Calculated properties

Within r²SCAN, In₃Ga₂AlP₆ [Cm] (+1% [100] uniaxial strain) is found to have a cell length a of 13.50 Å, a unit cell dimension b of 4.011 Å, a unit cell dimension c of 11.34 Å, a theoretical density of 4.176 g/cm^3, an average nearest-neighbor distance of 2.415 Å and a d_min(Ga–first shell) of 2.364 Å. Mo4S3Se3Te2 [P3m1] was studied in PBE+D3(BJ), where its cell length a equals 3.275 Å, its unit cell dimension c equals 25.45 Å, its theoretical density equals 6.828 g/cm^3, its average nearest-neighbor distance equals 2.509 Å, its d_min(S–first shell) equals 2.421 Å and its longest S–X distance (X = first-shell neighbor) equals 2.431 Å. tetragonal scheelite BiVO₄ was studied in GGA-PBEsol, where its cell length a equals 5.112 Å, its unit cell dimension c equals 11.57 Å, its theoretical density equals 7.117 g/cm^3, its average nearest-neighbor distance equals 1.843 Å, its d_min(Bi–first shell) equals 2.422 Å and its longest Bi–X distance (X = first-shell neighbor) equals 2.459 Å. In experiments on it, a = 5.147, c = 11.722 Å (tetragonal scheelite type). In experiments on BiVO4 (pucherite, Pbcn), the density is 6.57 g/cm³ (calculated from X-ray cell). Ni₃Ag₃Sn₂ [P4mm] (external pressure of 10 GPa) was studied in GGA-PBE, where its cell length a equals 3.135 Å, its unit cell dimension c equals 12.25 Å, its theoretical density equals 10.17 g/cm^3 and its average nearest-neighbor distance equals 2.648 Å. Within r²SCAN, a 2D sheet of ordered W₀.₅Mo₀.₅Te₂ is found to have a cell length a of 3.498 Å, a unit cell dimension b of 6.325 Å, an average nearest-neighbor distance of 2.743 Å and a z_max − z_min of the atomic positions of 4.121 Å. Within GGA-PBE, LuFe₄Ga₂ [P4₂/mnm] is found to have a cell length a of 7.075 Å and a unit cell dimension c of 4.045 Å. Zn₂GeSiN₄ [Pc] (+2% [001] uniaxial strain) was studied in GGA-PBEsol, where its cell length a equals 5.095 Å, its unit cell dimension b equals 6.288 Å, its unit cell dimension c equals 5.444 Å, its theoretical density equals 5.475 g/cm^3, its average nearest-neighbor distance equals 1.849 Å and its d_min(Ge–first shell) equals 1.846 Å. Sc₂Hg₃Sb₄ [P4̄3m] (external pressure of 1 GPa) was studied in GGA-PBEsol, where its cell length a equals 6.497 Å, its theoretical density equals 7.136 g/cm^3 and its average nearest-neighbor distance equals 2.807 Å.